DFT results

Calculations on FrLiSO3·2H2O (Cm) with r²SCAN shifted to the HSE06 gap yield an index of refraction at 589 nm for light polarized 33° from the c-axis of 1.59, a refractive index n at 14° from [100] (λ = 589 nm) of 1.62 and a refractive index at 589 nm for light polarized along b of 1.62.

With r2SCAN, we obtain for TlCrOsO₆ (P312) a ⟨V_Bader⟩(Tl) of 16.5 Å^3, a ⟨V_Bader⟩(Cr) of 7.2 Å^3, a ⟨V_Bader⟩(Os) of 10.2 Å^3 and a ⟨V_Bader⟩(O) of 12.2 Å^3.

With r2SCAN, we obtain for TaNb₃N (P2/m) an unscreened Drude plasma frequency ħω_p of 4.05 eV, a minimum unscreened plasma energy over polarizations of 3.89 eV, a lowest volume plasmon energy Ep of 20.73 eV, a quasi-static Q_LSPR (−ε1/ε2) at 633 nm of 0.06, a percentage of solar radiation absorbed by an opaque slab of 40 % and a T_vis of a 10 nm film of 19 %.

With r²SCAN+rVV10, we obtain for Cs₄GeSb₂Cl₁₂ (R-3m) a Cs 5p orbital occupancy per atom of 6.0, an occupied Cs 5p band center relative to the valence band maximum of -8.16 eV, a Ge 4s orbital occupancy per atom of 1.9, an occupied Ge 4s band center relative to the valence band maximum of -6.48 eV, a Ge 4p orbital occupancy per atom of 1.6 and a Sb 5s orbital occupancy per atom of 1.9.